Computed values

When ZrNbO4 in P-4m2, No. 115 (+1.5% biaxial strain parallel to (001)) is calculated with r²SCAN, the direction-averaged in-plane stress σip (positive for tension) is 8.658 GPa.
When TiNb2TaO8 in Pm (+1.2% biaxial strain in the (010) plane) is calculated with PBE, the direction-averaged in-plane stress σip (positive for tension) is 3.782 GPa.
We ran PBEsol on Hf3Nb2O10 in I4/mmm, No. 139 (+2.4% (001) biaxial strain, out-of-plane dimension fixed) and found that its direction-averaged in-plane stress σip (positive for tension) is 15.02 GPa.
When Ta5Cr3Al2C6 in P3m1, No. 156 (-1.5% biaxial strain parallel to (0001)) is calculated with PBE, the direction-averaged in-plane stress σip (positive for tension) is -5.080 GPa.
We ran PBEsol on SrHfO3 in P4/mbm (-3% biaxial strain in the (110) plane) and found that its direction-averaged in-plane stress σip (positive for tension) is -13.66 GPa.
We ran PBEsol on beta-Ge3N4 in P63/m, No. 176 (+1.5% (0001) biaxial strain, out-of-plane dimension fixed) and found that its direction-averaged in-plane stress σip (positive for tension) is 6.505 GPa.
When Pt2Cu3Al5 in P4/mmm, No. 123 (+1.5% biaxial strain parallel to (001)) is calculated with PBE, the direction-averaged in-plane stress σip (positive for tension) is 1.233 GPa.
We ran PW91 on Cd2AsCl in P3m1 (-2.4% biaxial strain in the (0001) plane) and found that its direction-averaged in-plane stress σip (positive for tension) is -2.007 GPa.
When SiSn in Cm, No. 8 (+1% biaxial strain parallel to (001)) is calculated with PBEsol, the direction-averaged in-plane stress σip (positive for tension) is 0.606 GPa.
We ran rev-vdW-DF2 on BaSr2Nb3O9 in P4/mmm (-2.25% biaxial strain in the (001) plane) and found that its direction-averaged in-plane stress σip (positive for tension) is -9.646 GPa.
We ran PBE on Ni2Ag3Cu2Ga in Pmmm, No. 47 (-3% biaxial strain parallel to (001)) (remark: doubtful) and found that its direction-averaged in-plane stress σip (positive for tension) is -3.662 GPa.
When Ni2Cu3Al2 in R3m, No. 160 (-2% biaxial strain parallel to (0001)) is calculated with PBEsol (remark: doubtful), the direction-averaged in-plane stress σip (positive for tension) is -6.641 GPa.